With DFT (LDA), we obtain for Hf$_{3}$BN$_{2}$ in Immm, #71 ((001) biaxial strain, ε$_{∥}$ = -2.25%, ε$_{⊥}$ = 0) a density of states within about 0.2 eV of the Fermi level of 0.245 states/eV per atom.
Calculations on Cu2MoBr6 in R-3 (+2.4% biaxial strain in the (0001) plane) with DFT (LDA) yield a density of states within about 0.2 eV of the Fermi level of 0.516 states/eV per atom, a spin polarisation near the Fermi level of 99.78 % and a largest spin moment on one atom of 2.055 μB.
Calculations on MnNi$_{7}$ in Fm$\bar{3}$m, #225 with DFT (r2SCAN) yield a density of states within about 0.2 eV of the Fermi level of 0.899 states/eV per atom, a spin polarisation near the Fermi level of -69.55 % and a largest spin moment on one atom of 3.586 μB.
With DFT (LDA), we obtain for HfCuIn in P63mc a density of states within about 0.2 eV of the Fermi level of 0.260 states/eV per atom.
With DFT (r2SCAN), we obtain for Ti$_{3}$TaGa$_{2}$N$_{2}$ in P3m1, #156 a density of states within about 0.2 eV of the Fermi level of 0.444 states/eV per atom.
Calculations on Mg$_{2}$La$_{2}$Au$_{2}$Si$_{3}$Ge in C2, #5 with DFT (r2SCAN) yield a density of states within about 0.2 eV of the Fermi level of 0.342 states/eV per atom.
Calculations on Al$_{4}$NAs$_{3}$ in Amm2, #38 (biaxial ε$_{∥}$ = +1%, (010) plane) with r2SCAN-L (remark: doubtful: the average over energy may be far from the value at the Fermi level itself, and can even change the other way) yield a density of states within about 0.2 eV of the Fermi level of 0.097 states/eV per atom.
Calculations on NbO in Pm$\bar{3}$m, #221 (uniaxially strained by +1% along [111]) with DFT (PBEsol) yield a density of states within about 0.2 eV of the Fermi level of 0.379 states/eV per atom, a Drude plasma energy (mean over directions) of 5.531 eV, a Drude plasma energy (in the basal plane) of 5.547 eV, a Drude plasma energy (along c) of 5.497 eV, a resistivity times mean free path, ρλ (mean over directions) of 10.20 10⁻¹⁶ Ω m² and a resistivity times mean free path, ρλ (in the basal plane) of 10.16 10⁻¹⁶ Ω m².
Calculations on MoAs2 in C2/m (+3% uniaxial strain along [001]) with DFT (r2SCAN) yield a density of states within about 0.2 eV of the Fermi level of 0.270 states/eV per atom, an energy relative to the unstrained cell of 9.934 meV/atom and a uniaxial stress, positive in tension of 6.503 GPa.
With M06-SX, we obtain for rock salt ScS in Fm$\bar{3}$m, #225 (-2.25% strain along [001], no Poisson relaxation) a density of states within about 0.2 eV of the Fermi level of 0.364 states/eV per atom, a mean Fermi velocity of 10.68 10⁵ m/s, an energy relative to the unstrained cell of 10.27 meV/atom and a uniaxial stress, positive in tension of -7.248 GPa.
Calculations on Al5P3BiSb in R3m (+1.8% shear strain between [1-100] and [0001]) with DFT (LDA) yield a density of states within about 0.2 eV of the Fermi level of 0.077 states/eV per atom, an energy relative to the unstrained cell of 0.742 meV/atom and a shear stress of 0.560 GPa.
Calculations on YAu2Si2 in I4/mmm with vdW-DF3-opt2 yield a density of states within about 0.2 eV of the Fermi level of 0.242 states/eV per atom.